First-principles data

CH₃NC(CH₃)NCH₂* + O* → CH₃NC(CH₃)NCH* + OH* on Ru(10-11) by harmonic transition-state theory on optB88-vdW//rev-vdW-DF2 (remark: the same calculation in rev-vdW-DF2 missed its lab check on barriers) → common logarithm of the rate constant of the forward reaction in s⁻¹ per site, at 200 °C and unit coverages 0.2, common logarithm of the rate constant of the forward reaction in s⁻¹ per site, at 300 °C and unit coverages 2.5, common logarithm of the rate constant of the forward reaction in s⁻¹ per site, at 400 °C and unit coverages 4.1, log10 of the backward rate constant in site⁻¹ s⁻¹ at 300 °C and unit coverages 3.0